[HSE] nitrided SiO2 film on the Si(001) substrate, Si atom (bonded to 4 O at 1.61 to 1.63 Å; bonded to the added O; 1.6 Å into the amorphous SiO2 from the interface) at an N dangling bond (backed by two Si) with O in place of the N (charge 0; 1.9 Å into the amorphous SiO2 from the interface) in a stack (remark: one small model of the interface): IAO partial charge on Si in the ground state = 1.82 e